DFT results

r2SCAN meta-GGA gives Cs2NaLaBr4Cl2 (I4/mmm) (remark: doubtful: the cell and its end members may not have kept one structure) an energy of mixing from Cs2NaLaCl6 and Cs2NaLaBr6 in the I4/mmm structure of 1.205 meV/atom.